DFT results

Al grain-boundary diffusion in fcc Cu along the Σ5 (310)[001] symmetric tilt boundary by RPBE (remark: the same calculation in r2SCAN missed its lab check; may depend on the cell's width) -> Al interstitial(cy) migration barrier along [1-30] 0.67 eV
Al diffusion along the coincidence interface of Cu(111) with Ta-terminated WC-type TaN(0001), domain-matched at 4:3 surface unit cells, 30° twist, TaN carrying strains of -0.6% and -0.6% by r²SCAN (remark: this method missed its lab check; an idealized interface; may depend on the cell's width) -> Al interstitial(cy) migration barrier along [-101] 0.43 eV, Al interstitial(cy) migration barrier along [1-21] 0.43 eV